DFT results

We ran SOGGA on V<sub>3</sub>C (Pnma) (remark: doubtful: it includes the strain energy of another functional's geometry) and found that its E<sub>form</sub> is -0.39 eV atom⁻¹.

We ran OFR2 on Mo<sub>2</sub>Cr<sub>3</sub>C<sub>2</sub> (C2/m) and found that its E<sub>form</sub> is -0.10 eV atom⁻¹.

We ran GGA-PBEsol on Ag2Cu (P4/nmm) and found that its E<sub>form</sub> is 0.05 eV atom⁻¹.

Experiment gives CaSiO3 (phase not stated) a formation enthalpy of -1634.9 kJ/mol (single crystal, 298 K). We ran WC on calcium metasilicate (Cmcm) and found that its E<sub>form</sub> is -3.02 eV atom⁻¹.

When Ta<sub>2</sub>MoPd (P4/mmm) is calculated with HSE (remark: doubtful: it includes the strain energy of another functional's geometry), the E<sub>form</sub> is -0.27 eV atom⁻¹.

We ran r²SCAN on ordered ZnGa<sub>1.5</sub>Al<sub>1.5</sub> (Immm) and found that its E<sub>form</sub> is 0.08 eV atom⁻¹.

We ran GGA-PBEsol on Ga<sub>8</sub>N<sub>3</sub>As<sub>4</sub>Sb (P3m1) and found that its E<sub>form</sub> is -0.03 eV atom⁻¹.

When ScAuAg (P4/mmm) is calculated with SCAN+rVV10 (remark: doubtful: it includes the strain energy of another functional's geometry), the E<sub>form</sub> is -0.73 eV atom⁻¹.

When ordered Cs<sub>2</sub>Te<sub>0.5</sub>S<sub>0.5</sub>Se<sub>2</sub> (Cm) is calculated with MS0, the E<sub>form</sub> is -0.96 eV atom⁻¹.

We ran MACE-MPA-0 (machine-learned potential) on Pt<sub>8</sub>Cu<sub>3</sub>Ag (P-4m2) and found that its E<sub>form</sub> is 0.17 eV atom⁻¹.

We ran PET-OMat-S (machine-learned potential) on TaNb<sub>3</sub>Cr<sub>3</sub> (P6mm) and found that its E<sub>form</sub> is 0.02 eV atom⁻¹.

We ran TM on Y<sub>8</sub>As<sub>3</sub>Te<sub>4</sub>S (R-3m) (remark: doubtful: it includes the strain energy of another functional's geometry) and found that its E<sub>form</sub> is -1.66 eV atom⁻¹.

When HfZr3Ir4Ni4 (Cm) is calculated with HSE, the E<sub>form</sub> is -0.69 eV atom⁻¹.

We ran HSE on BaPtIn<sub>2</sub> (Cmcm) (remark: doubtful: it includes the strain energy of another functional's geometry) and found that its E<sub>form</sub> is -0.77 eV atom⁻¹.

We ran PET-MAD-S 1.6 (machine-learned potential) on HfTa<sub>2</sub>SnSe<sub>8</sub> (P2/m) (remark: doubtful: it includes the strain energy of another functional's geometry) and found that its E<sub>form</sub> is -0.93 eV atom⁻¹.

When Li2In4Bi2SeS3 (C2) is calculated with LDA (remark: doubtful: it includes the strain energy of another functional's geometry), the E<sub>form</sub> is -0.54 eV atom⁻¹.

When Ti3Pt4Si4 (Immm) is calculated with SCAN+rVV10, the E<sub>form</sub> is -1.04 eV atom⁻¹.

We ran r²SCAN on ZrCoGe (Pnma) and found that its E<sub>form</sub> is -0.67 eV atom⁻¹.

When ordered YGa<sub>2</sub>Sc<sub>0.5</sub>Al<sub>0.5</sub>N<sub>4</sub> (Amm2) is calculated with r²SCAN, the E<sub>form</sub> is -1.07 eV atom⁻¹.

We ran rev-vdW-DF2 on Pt<sub>2</sub>GeSi<sub>2</sub> (P2<sub>1</sub>/m) (remark: doubtful: it includes the strain energy of another functional's geometry) and found that its E<sub>form</sub> is -0.39 eV atom⁻¹.

When In3GaBNP4 (Cm) is calculated with GGA-PBEsol, the E<sub>form</sub> is -0.06 eV atom⁻¹.

When ordered Rb<sub>0.5</sub>K<sub>0.5</sub>AgCl<sub>3</sub> (P-1) is calculated with GGA-PBEsol, the E<sub>form</sub> is -1.06 eV atom⁻¹.

We ran PET-OMat-S (machine-learned potential) on monoclinic Sb₂SSeTe (No. 11) (remark: doubtful: it includes the strain energy of another functional's geometry) and found that its E<sub>form</sub> is -0.19 eV atom⁻¹.

When Ti4Ag3 (I4/mmm) is calculated with r²SCAN, the E<sub>form</sub> is -0.06 eV atom⁻¹.